pristine Cu(111), surface Cu atom (bonded to 9 Cu, and to O of the adsorbate; 0.1 Å above the adsorbate-free surface's top heavy atom) beside intact adsorbed PO(OMe)3, coverage 1.14 per nm² / RPBE ΔSCF on r2SCAN+rVV10 geometries (remark: its lab check passed, but had no case like this) / Cu 2p3/2 BE (vs. E_F, one-point calibration to experiment): 932.42 eV / Cu 2p3/2 binding energy shift relative to the substrate peak: -0.39 eV
bare Cu2O(111), surface Cu atom (bonded to 2 H and O, and to C of the adsorbate; 0.7 Å below the adsorbate-free surface's top heavy atom) beside reacted AlEt3 (split into C4H10Al (on Cu and O) and C2H5O (with O from the slab, with no bond to the surface)), coverage 0.81 per nm² / PBEsol ΔSCF on r2SCAN+rVV10 geometries (remark: its lab check passed, but had no case like this; another termination may be more stable; the surface is metastable, as it has a lower form; its calibration, in a metal, may not carry over; other products may be lower; less sure for a transition metal in a compound) / Cu 2p3/2 core-level binding energy (CLBE, from the surface's pre-adsorption vacuum level, aligned to one measured peak): 937.98 eV